C7H3ClN2O2 (space group P-1), +1.5% biaxial strain in the (001) plane by DD-RSH-CAM -> calculated band-gap energy 5.83 eV
triclinic Zn₃P₂O₈ (space group P1̄, No. 2), uniaxial strain ∥ [010]: -2.25% by PBEsol+D3(BJ) -> calculated band-gap energy 3.50 eV
hexagonal Zr₅CdPb₃ intermetallic (space group P6₃/mcm, No. 193), +1% (0001) biaxial strain by DFT-HSE06 -> calculated band-gap energy 0.00 eV
rhombohedral gold vanadium telluride (AuVTe₂) (space group R3̄m, No. 166), at 15 GPa by DFT (LDA) -> calculated band-gap energy 0.00 eV
HgInSb (space group C2/m) by MN12-SX -> calculated band-gap energy 0.00 eV
tetragonal beryllium mercury telluride (BeHg₃Te₄) (space group P4̄m2, No. 115) by DFT-HSE06 -> calculated band-gap energy 0.56 eV
hexagonal Mg₃La₃IrPd₂ intermetallic (space group P6̄2m, No. 189) by HISS+SOC -> calculated band-gap energy 0.00 eV
rhombohedral Rb₂ZrI₃Br₃ (space group R3̄m, No. 166) by DD-r²SCANH -> calculated band-gap energy 4.04 eV